* Zr solute at the fcc Rh Σ5 (001) twist grain boundary, site of lowest segregation energy, one solute atom per 0.72 nm²: r²SCAN shortest Zr-Rh distance from the solute 2.76 angstrom, QTAIM charge of the Zr solute 1.76 e, zirconium solute atomic volume from Voronoi analysis 15.9 Å^3